{"formula": "clean (110) surface of tungsten", "case": "reaction Hf(OtBu)4 → C16H35HfO4* + H* (by C-H scission; Hf(OtBu)4 = tetrakis(tert-butoxo)hafnium) at a full inhibitor layer of 3-hexyne (bound by hexyne → C6H9* + ½ H2; 3.4 per nm²), less one molecule per cell,, 1.48 nm² cell", "xc": "rev-vdW-DF2//r2SCAN+rVV10", "remark": "not checked against measurements; an unconfirmed saddle", "transition-state energy (relative to the separated reactants) [eV]": 0.32, "shift of the transition-state energy by the inhibitor (inhibited less uninhibited surface, each at its best site) [eV]": 2.55}
{"formula": "Si(100)-(2×1) surface with one OH and one H per dimer and all OH groups aligned on one side of the row", "case": "reaction O-[C3H9Si]* + Ru(EtCp)2 → O-Ru(EtCp)* + [C3H9Si]EtCp (Ru(EtCp)2 = bis(ethylcyclopentadienyl)ruthenium) at a full inhibitor layer of (dimethylamino)trimethylsilane (bound by SiMe3(NMe2) + H* → SiC3H9* + C2H7N; 3.4 per nm²), less one molecule per cell,, 1.18 nm² cell", "xc": "rev-vdW-DF2//r2SCAN+rVV10", "remark": "not checked against measurements; from a constrained structure, not a true saddle", "transition-state energy (relative to the separated reactants) [eV]": 3.93, "activation barrier (from the adsorbed state) [eV]": 4.81}
{"formula": "amorphous SiO2 with 4.1 OH per nm², carrying the product of O-H* + Mo(cht)(CO)3 → O-Mo(CO)3(cht·H)*", "case": "reaction Mo(CO)3(cht·H)* + H2 → MoH(CO)3(cht·H)* + H* (with that H on an atom that held the fragment), 1.45 nm² cell", "xc": "ωB97M-V//r2SCAN+rVV10", "remark": "not checked against measurements; a lower path may exist; one patch of a glass that a learned potential made; the reference surface relaxed to a lower form; the slab has a lower form", "transition-state energy (relative to the separated reactants) [eV]": 1.35}
{"formula": "silicon-rich hydrogenated amorphous silicon nitride (SiN:H) with 13% H (modelled as Si52N56H16)", "case": "reaction Si-N + NH3 → Si-NH2 + H-N of one molecule with one Si-N bond, at one 1.78 Å bond picked as typical, with the attacked Si bonded to 3 N and 1 Si, and the leaving N to 3 Si at angles of 116° and 122° to the bond", "xc": "rev-vdW-DF2 on r2SCAN+rVV10 geometries", "remark": "barely checked against measurements; the glass is a bond-switching model; probably about 0.2 eV too low, to judge by coupled cluster on molecules; the attacked bond doesn't fully break", "transition-state energy (relative to the free gas and the empty glass) [eV]": 2.01, "activation barrier (from the molecule's lowest state beside the bond) [eV]": 2.57}
{"formula": "amorphous TiO2 with 4.1 OH/nm²", "case": "reaction O-H* + MoO2(acac)2 → O-MoO(OH)(acac)2* (MoO2(acac)2 = bis(acetylacetonato)dioxomolybdenum), 1.46 nm² cell", "xc": "rev-vdW-DF2//r2SCAN+rVV10", "remark": "r2SCAN+rVV10 missed its lab check on barriers; a higher saddle may lie on the way; a lower path may exist; one patch of a glass that a learned potential made", "transition-state energy (relative to the separated reactants) [eV]": -0.31}
{"formula": "amorphous organosilicate dielectric (SiCOH) averaging 0.33 methyl groups per silicon atom (simulated as Si30C10O55H30)", "case": "reaction Si-O + H2O → Si-OH + H-O of one molecule with one Si-O bond, at one 1.6 Å bond picked as typical, with the attacked Si bonded to 4 O, and the leaving O to 2 Si at an angle of 145° to the bond", "xc": "PBE0-D3(BJ) on r2SCAN+rVV10 geometries", "remark": "barely checked against measurements; the glass is a bond-switching model; probably about 0.2 eV too low, to judge by coupled cluster on molecules", "transition-state energy (relative to the free gas and the empty glass) [eV]": 1.32, "activation barrier (from the molecule's lowest state beside the bond) [eV]": 1.60}
{"formula": "hydroxylated monoclinic ZrO2 (-111) surface with a bridging OH density of 4.5 nm⁻²", "case": "reaction Ru(tmm)(CO)3 → Ru(tmm)(CO)2* + CO (Ru(tmm)(CO)3 = tricarbonyl(trimethylenemethane)ruthenium) at a full inhibitor layer of acetic acid (bound by AcOH + OH* → C2H3O2* + H2O; 4.5 per nm²), 1.33 nm² cell", "xc": "optB88-vdW//r2SCAN+rVV10", "remark": "not checked against measurements; from a constrained structure, not a true saddle", "transition-state energy (relative to the separated reactants) [eV]": 2.65, "activation barrier (from the adsorbed state) [eV]": 3.55, "shift of the transition-state energy by the inhibitor (inhibited less uninhibited surface, each at its best site) [eV]": 2.02}
{"formula": "a-SiC:H with 42 at.% H (modeled as Si40C44H60)", "case": "reaction Si-C + H2O → Si-OH + H-C of one molecule with one Si-C bond, at one 1.9 Å bond picked for a low transition state, with the attacked Si bonded to 4 C, and the leaving C to 4 Si at angles of 86°, 121° and 122° to the bond", "xc": "r2SCAN on r2SCAN+rVV10 geometries", "remark": "barely checked against measurements; the glass is a bond-switching model; probably about 0.2 eV too low, to judge by coupled cluster on molecules", "transition-state energy (relative to the free gas and the empty glass) [eV]": 1.30, "activation barrier (from the molecule's lowest state beside the bond) [eV]": 1.40}
{"formula": "amorphous HfO2 with 6.7 OH/nm²", "case": "reaction Ru(tmm)(CO)3 → Ru(tmm)(CO)2* + CO (Ru(tmm)(CO)3 = tricarbonyl(trimethylenemethane)ruthenium) at a full inhibitor layer of bis(dimethylamino)dimethylsilane (bound by SiMe2(NMe2)2 + H* → SiC4H12N* + C2H7N; 1.7 per nm²), less one molecule per cell,, 1.19 nm² cell", "xc": "HSE06-D3(BJ)//r2SCAN+rVV10", "remark": "not checked against measurements; a spectator ligand has slipped on or left its metal; one patch of a glass that a learned potential made", "transition-state energy (relative to the separated reactants) [eV]": 0.70, "activation barrier (from the adsorbed state) [eV]": 1.76, "shift of the transition-state energy by the inhibitor (inhibited less uninhibited surface, each at its best site) [eV]": -0.01}
{"formula": "bare TiN(100)", "case": "reaction MoO2Cl2 → MoO2Cl* + Cl* at a full inhibitor layer of thiophene (bound by thiophene → C4H3S* + ½ H2; 3.9 per nm²), less one molecule per cell,, 1.78 nm² cell", "xc": "optB88-vdW//r2SCAN+rVV10", "remark": "not checked against measurements; its electronic state is in doubt; the inhibitors move aside, over an unknown barrier", "transition-state energy (relative to the separated reactants) [eV]": -3.18, "activation barrier (from the adsorbed state) [eV]": 0.76, "shift of the transition-state energy by the inhibitor (inhibited less uninhibited surface, each at its best site) [eV]": 0.30, "reaction energy (from the separated reactants to the adsorbed products) [eV]": -3.54}
{"formula": "clean C54-TiSi2(001) surface", "case": "reaction Ru(cymene)(chd) → C16H21Ru* + H* (by C-H scission; Ru(cymene)(chd) = (1,3-cyclohexadiene)(p-cymene)ruthenium), 1.57 nm² cell", "xc": "r2SCAN+rVV10", "remark": "this method missed its lab check on barriers; a higher saddle may lie on the way; the slab has a lower form", "transition-state energy (relative to the separated reactants) [eV]": -2.67}
{"formula": "Cu2O(100) slab with 5.6 bridge-bonded OH per nm² (native Cu oxide model)", "case": "reaction O-H* + MoO2Br2 → O-MoO2Br* + HBr, 1.43 nm² cell", "xc": "r2SCAN+rVV10", "remark": "this method missed its lab check on barriers; the path was followed in a higher electronic state", "transition-state energy (relative to the separated reactants) [eV]": -0.64}
{"formula": "clean (111) surface of copper", "case": "reaction Ru(tmm)(CO)3 → Ru(tmm)(CO)2* + CO* (Ru(tmm)(CO)3 = tricarbonyl(trimethylenemethane)ruthenium) at a full inhibitor layer of methanethiol (bound by MeSH → CH3S* + ½ H2; 6.1 per nm²), less one molecule per cell,, 1.48 nm² cell", "xc": "optB88-vdW//r2SCAN+rVV10", "remark": "not checked against measurements; a spectator ligand has slipped on or left its metal; an unconfirmed saddle; the inhibitors move aside, over an unknown barrier; the top may be a constrained point on the way into the layer", "transition-state energy (relative to the separated reactants) [eV]": 1.23, "activation barrier (from the adsorbed state) [eV]": 2.16, "shift of the transition-state energy by the inhibitor (inhibited less uninhibited surface, each at its best site) [eV]": 1.27}
{"formula": "clean (110) surface of molybdenum", "case": "reaction [C6H17N2Si]* + Hf(NMe2)4 → NMe2* + [C6H17N2Si]Hf(NMe2)3* (Hf(NMe2)4 = tetrakis(dimethylamido)hafnium) at a full inhibitor layer of bis(dimethylamino)dimethylsilane (bound by SiMe2(NMe2)2 → SiC6H17N2* + ½ H2; 2.0 per nm²), 1.54 nm² cell", "xc": "r2SCAN+rVV10", "remark": "not checked against measurements; from a constrained structure, not a true saddle", "transition-state energy (relative to the separated reactants) [eV]": 2.50, "activation barrier (from the adsorbed state) [eV]": 3.18}
{"formula": "a-Si3N4 surface bearing 4.3 NH2 groups and 4.3 NH groups per nm²", "case": "reaction [CH3O3S]* + MoCl5 → Cl* + [CH3O3S]MoCl4 at a full inhibitor layer of methanesulfonic acid (bound by MeSO3H + NH2* → CH3SO3* + NH3; 3.4 per nm²), 1.16 nm² cell", "xc": "r2SCAN+rVV10", "remark": "not checked against measurements; its edge-sharing tetrahedra may be unusually reactive; one patch of a glass that a learned potential made; the slab has a lower form", "transition-state energy (relative to the separated reactants) [eV]": 1.43, "activation barrier (from the adsorbed state) [eV]": 2.25, "reaction energy (from the separated reactants to the adsorbed products) [eV]": -0.36, "reaction energy (from the separated reactants to the separated products) [eV]": 0.57}
{"formula": "clean (0001) surface of cobalt", "case": "reaction Ru(tmm)(CO)3 → Ru(tmm)(CO)2* + CO* (Ru(tmm)(CO)3 = tricarbonyl(trimethylenemethane)ruthenium), 0.84 nm² cell", "xc": "r2SCAN+rVV10", "remark": "this method missed its lab check on barriers", "transition-state energy (relative to the separated reactants) [eV]": -2.68}
{"formula": "amorphous Ta2O5 with 4.7 OH/nm²", "case": "reaction O-H* + Ru(tmm)(CO)3 → O-Ru(CO)3(tmm·H)* (Ru(tmm)(CO)3 = tricarbonyl(trimethylenemethane)ruthenium) at a full inhibitor layer of acetic acid (bound by AcOH + OH* → C2H3O2* + H2O; 3.9 per nm²), less one molecule per cell,, 1.27 nm² cell", "xc": "rev-vdW-DF2//r2SCAN+rVV10", "remark": "not checked against measurements; one patch of a glass that a learned potential made; the slab has a lower form", "transition-state energy (relative to the separated reactants) [eV]": 0.10, "activation barrier (from the adsorbed state) [eV]": 1.10, "shift of the transition-state energy by the inhibitor (inhibited less uninhibited surface, each at its best site) [eV]": -0.23, "reaction energy (from the separated reactants to the adsorbed products) [eV]": -0.55}
{"formula": "amorphous Si36N22C28H54 (SiCN:H, [H] = 39 at.%)", "case": "reaction Si-H + HCl → Si-Cl + H2 of one molecule with one Si-H bond, at one 1.5 Å bond picked for a low product, with the attacked Si bonded to 1 H, 1 N and 2 C, and the leaving H to 1 Si", "xc": "r2SCAN on r2SCAN+rVV10 geometries", "remark": "barely checked against measurements; the glass is a bond-switching model; probably about 0.2 eV too low, to judge by coupled cluster on molecules", "transition-state energy (relative to the free gas and the empty glass) [eV]": 1.13, "activation barrier (from the molecule's lowest state beside the bond) [eV]": 1.30}
{"formula": "amorphous Al2O3 with 7.2 OH/nm²", "case": "reaction Mo(cht)(CO)3 → Mo(cht)(CO)2* + CO (Mo(cht)(CO)3 = tricarbonyl(cycloheptatriene)molybdenum) at a full inhibitor layer of bis(dimethylamino)dimethylsilane (bound by SiMe2(NMe2)2 + H* → SiC4H12N* + C2H7N; 1.8 per nm²), less one molecule per cell,, 1.11 nm² cell", "xc": "ωB97M-V//r2SCAN+rVV10", "remark": "not checked against measurements; one patch of a glass that a learned potential made; the slab has a lower form", "transition-state energy (relative to the separated reactants) [eV]": 0.37, "activation barrier (from the adsorbed state) [eV]": 1.47, "shift of the transition-state energy by the inhibitor (inhibited less uninhibited surface, each at its best site) [eV]": 0.19, "reaction energy (from the separated reactants to the adsorbed products) [eV]": -0.31, "reaction energy (from the separated reactants to the separated products) [eV]": -0.52}
{"formula": "clean (111) surface of platinum", "case": "reaction MoO2Cl2 → MoO2Cl* + Cl* at a full inhibitor layer of bis(dimethylamino)dimethylsilane (bound by SiMe2(NMe2)2 → SiC6H17N2* + ½ H2; 1.2 per nm²), 1.67 nm² cell", "xc": "r2SCAN+rVV10", "remark": "not checked against measurements; from a constrained structure, not a true saddle", "transition-state energy (relative to the separated reactants) [eV]": -2.29, "shift of the transition-state energy by the inhibitor (inhibited less uninhibited surface, each at its best site) [eV]": -0.70}
{"formula": "H-covered 4H-SiC(0001) with bilayer steps", "case": "reaction SiH2(g) + H* → SiH3* (insertion in a surface bond) at a surface C atom at a step's edge, 2.62 nm² cell", "xc": "ωB97M-V//r2SCAN+rVV10", "remark": "not checked against measurements; a barrierless path may exist; a structure isn't fully relaxed", "transition-state energy (relative to the separated reactants) [eV]": 0.71}
{"formula": "clean (0001) surface of ruthenium", "case": "reaction Ru(EtCp)2 → C14H17Ru* + H* (by C-H scission; Ru(EtCp)2 = bis(ethylcyclopentadienyl)ruthenium) at a full inhibitor layer of hexanethiol (bound by HexSH → C6H13S* + ½ H2; 5.7 per nm²), 1.57 nm² cell", "xc": "optB88-vdW//r2SCAN+rVV10", "remark": "not checked against measurements; a structure isn't fully relaxed; from a constrained structure, not a true saddle; the inhibitors move aside, over an unknown barrier", "transition-state energy (relative to the separated reactants) [eV]": 6.27, "activation barrier (from the adsorbed state) [eV]": 6.84, "shift of the transition-state energy by the inhibitor (inhibited less uninhibited surface, each at its best site) [eV]": 7.94}
{"formula": "native-oxide model for ruthenium consisting of a disordered RuO2 layer on Ru(0001) with 3.8 OH per square nanometre", "case": "reaction O-H* + Hf(NMe2)4 → O-Hf(NMe2)3* + HNMe2 (Hf(NMe2)4 = tetrakis(dimethylamido)hafnium) at a full inhibitor layer of (dimethylamino)trimethylsilane (bound by SiMe3(NMe2) + H* → SiC3H9* + C2H7N; 2.5 per nm²), 1.57 nm² cell", "xc": "rev-vdW-DF2//r2SCAN+rVV10", "remark": "not checked against measurements; a surface atom is drawn up, over an unknown barrier; its electronic state is in doubt; one patch of a glass that a learned potential made; the top may be a constrained point on the way into the layer", "transition-state energy (relative to the separated reactants) [eV]": 0.61, "shift of the transition-state energy by the inhibitor (inhibited less uninhibited surface, each at its best site) [eV]": 3.40}
{"formula": "amorphous WO3 with 4.1 × 10¹⁴ OH/cm² (model of W native oxide)", "case": "reaction O-H* + Ru(EtCp)2 → O-Ru(EtCp)* + EtCpH (Ru(EtCp)2 = bis(ethylcyclopentadienyl)ruthenium) at a full inhibitor layer of (dimethylamino)trimethylsilane (bound by SiMe3(NMe2) + H* → SiC3H9* + C2H7N; 2.7 per nm²), 1.46 nm² cell", "xc": "rev-vdW-DF2//r2SCAN+rVV10", "remark": "not checked against measurements; a higher saddle may lie on the way; an unconfirmed saddle; one patch of a glass that a learned potential made", "transition-state energy (relative to the separated reactants) [eV]": 3.00, "activation barrier (from the adsorbed state) [eV]": 3.61, "shift of the transition-state energy by the inhibitor (inhibited less uninhibited surface, each at its best site) [eV]": 2.99}
{"formula": "amorphous-phase Si2N2O", "case": "reaction Si-N + H2O → Si-OH + H-N of one molecule with one Si-N bond, at one 1.75 Å bond picked as typical, with the attacked Si bonded to 4 N, and the leaving N to 3 Si at angles of 109° and 121° to the bond", "xc": "r2SCAN on r2SCAN+rVV10 geometries", "remark": "barely checked against measurements; a learned potential made the glass; probably about 0.2 eV too low, to judge by coupled cluster on molecules; the attacked bond doesn't fully break", "transition-state energy (relative to the free gas and the empty glass) [eV]": 2.32, "activation barrier (from the molecule's lowest state beside the bond) [eV]": 2.42}
{"formula": "amorphous Si28B24N54C8H10 cell representing SiBCN with 8 at.% H", "case": "reaction B-C + HF → B-F + H-C of one molecule with one B-C bond, lowest found in a search over such bonds", "xc": "PBE0-D3(BJ) on r2SCAN+rVV10 geometries", "remark": "barely checked against measurements; the glass is a bond-switching model; this glass's gap and easiest reactions may be those of defects; probably about 0.2 eV too low, to judge by coupled cluster on molecules; the molecule may have easier ways to react", "transition-state energy (relative to the free gas and the empty glass) [eV]": 0.22}
{"formula": "BPSG with an atomic ratio B:P:Si = 3:2:14 (modeled as Si28B6P4O75)", "case": "reaction P-O + NH3 → P-NH2 + H-O of one molecule with one P-O bond, at one 1.56 Å bond picked as typical, with the attacked P bonded to 4 O, and the leaving O to 1 P and 1 Si at an angle of 151° to the bond", "xc": "r2SCAN+rVV10", "remark": "barely checked against measurements; the glass is a bond-switching model; probably about 0.2 eV too low, to judge by coupled cluster on molecules; the highest of 2 saddles; the H passes by way of another atom; a higher saddle may lie on the way", "transition-state energy (relative to the free gas and the empty glass) [eV]": 1.53, "activation barrier (from the molecule's lowest state beside the bond) [eV]": 1.89}
{"formula": "amorphous InGaZnO4 with 6.9 OH/nm²", "case": "reaction HfCl4 → HfCl3* + Cl* at a full inhibitor layer of (dimethylamino)trimethylsilane (bound by SiMe3(NMe2) + H* → SiC3H9* + C2H7N; 3.4 per nm²), 1.16 nm² cell", "xc": "rev-vdW-DF2//r2SCAN+rVV10", "remark": "not checked against measurements; from a constrained structure, not a true saddle; one patch of a glass that a learned potential made; the slab has a lower form", "transition-state energy (relative to the separated reactants) [eV]": 1.27, "activation barrier (from the adsorbed state) [eV]": 1.60, "shift of the transition-state energy by the inhibitor (inhibited less uninhibited surface, each at its best site) [eV]": 2.78}
{"formula": "amorphous GeS2", "case": "reaction S-S + HF → S-F + H-S of one molecule with one S-S bond, lowest found in a search over such bonds", "xc": "r2SCAN+rVV10", "remark": "barely checked against measurements; a learned potential made the glass; probably about 0.2 eV too low, to judge by coupled cluster on molecules", "transition-state energy (relative to the free gas and the empty glass) [eV]": 1.80}